DFT results

formula & symmetry & theory & Debye temperature from elastic constants [K] \\
\hline
Li2CuBiS4 & I-42m & GGA-PBEsol & 217.9 \\
ScAlN2 & P2/m & GGA-PBEsol & 953.8 \\